Simulation summary

Formula, Case, Theory, Remark, Nearest-neighbour distance from the molecule's Hf to surface Si [Å], Nearest-neighbour distance from the molecule's Cl to surface Ti [Å], Shortest distance from the molecule's Hf to an inhibitor's O [Å], "Δz of the precursor's Hf from the undisturbed layer's top heavy atom, positive above it [Å]", net molecular charge in the adsorbed state (Bader partitioning) [e]
clean TiSi2(001) with the C54 structure, "HfCl4 adsorbed on a full inhibitor layer of butanal (bound by butanal → C4H7O* + H*; 3.8 per nm²), less one molecule per cell,, supercell area of 1.57 nm²", r²SCAN+rVV10, "the inhibitors move aside, over an unknown barrier; the slab has a lower form", 2.82, 2.40, 2.08, -2.3, -0.35